DFT results

- hydrogen-terminated silicon (100)-(2×1) with one hydrogen atom at each end of every dimer, band of the Si-Si stretch of Si bonded to three C and Si (mixed with the motion of the slab's own bonds; one mode per cell) at the reacting site after the step Si-H* + SiMe3(NMe2) → Si-SiMe3* + HNMe2, 1.2 nm² cell: r2SCAN+rVV10 (remark: not checked against measurements; this method's intensities are noisy on Si and Ge, and weak ones by twofold or more; the product may have lower forms; less sure, as it couples to atoms that were held) infrared intensity (per cell, field normal to the surface) 0.1 km/mol
- (101) surface of α-cristobalite SiO2 with 4.9 Q³ silanols/nm², band of the bend of OH bonded to Si (the 2nd highest in wavenumber of 3 such; one mode per cell) at the reacting site after the step O-H* + HfCp(NMe2)3 → O-Hf(C5H5)(NMe2)2* + HNMe2, 1.6 nm² cell: DFT (PBEsol) (remark: not checked against measurements; the product may have lower forms) infrared intensity (per cell, field normal to the surface) 46 km/mol
- β-Si3N4(0001) surface terminated with 6.0 NH2 and 6.0 NH per nm², band of the symmetric N-H stretch of hydrogen-bonded NH2 bonded to Si (the higher in wavenumber of 2 such; 2 modes per cell) at the reacting site after the step N-MoF5* + N2H4 → N-MoF4(NHNH2)* + HF (earlier: MoF6 binds at N-H and loses F as HF; one surface proton had also moved), 1.5 nm² cell: DFT (PBEsol) (remark: not checked against measurements; the product may have lower forms) infrared intensity (per cell, field normal to the surface) 16 km/mol